Calculated properties

## Sr2Bi2O5 in Pnma, at the r2SCAN geometry
r2SCANh results
calculated direct band gap: 3.32 eV